[HSE06] FeLiO2 (I4_1/amd, tetragonal), moments alternating up-down-up-down (remark: doubtful): largest spin moment on one atom = 4.224 μB; vs observed: FeLiO2 (tetragonal, I41/amd): ordered moment = 4.5 μB (for Fe, 77 K)
[optPBE-vdW] Al2Co2IrMn2Pd (P4mm, tetragonal) (remark: doubtful: it includes the strain energy of another functional's geometry): energy relative to the P-4m2 order = 45.10 meV/atom
[PET-OMAD-S (machine-learned potential)] WZr2Mo2C5 (R3m): bulk modulus = 279 GPa
[DD-r2SCANH] chalcopyrite CdGeP2 (I-42d, tetragonal), biaxial ε_∥ = +2.4%, (110) plane: calculated smallest direct gap = 1.392 eV, median energy of the optical transitions = 4.309 eV; vs observed: CdGeP2 (chalcopyrite, I-42d): band gap = 1.72 eV (300 K, direct, undoped)
[HISS] AuSb2U (P4/nmm, tetragonal) (remark: not the ground state): density of states within about 0.2 eV of the Fermi level = 0.364 states/eV per atom, spin polarisation near the Fermi level = 27.08 %, largest spin moment on one atom = 2.111 μB
[HSE06] CuAlSe2 (Pmn21) (remark: doubtful: it includes the strain energy of another functional's geometry): energy of formation = -0.72 eV/atom
[r2SCAN] Sb2TeO6 (Ccce): onset of strong absorption (10 per μm) = 2.387 eV, reflectance at 589 nm = 24.34 %, refractive index at 589 nm = 2.945, extinction coefficient at 589 nm = 0.087, refractive index at 193 nm = 2.091, extinction coefficient at 193 nm = 1.497
[PET-OMat-S (machine-learned potential)] Y2Hf3ZrRh6 (I4mm) (remark: without LO-TO splitting): top optical phonon = 191 cm-1
[PBEsol] Cr3Hf4 (I4/mmm, tetragonal): density of states within about 0.2 eV of the Fermi level = 1.322 states/eV per atom, spin polarisation near the Fermi level = -9.15 %, largest spin moment on one atom = 1.226 μB
[OFR2] ordered Zr3Hg0.5Zn0.5 (Pm-3, cubic): density of states within about 0.2 eV of the Fermi level = 0.892 states/eV per atom
[r2SCAN] Al4As4GaInP2 (Cm, monoclinic), lattice fixed to that of InGaAl4Sb4P2: median energy of the optical transitions = 4.043 eV
[r2SCAN] Si2Ti2Zr (P4/mbm, tetragonal): calculated band gap = 0.00 eV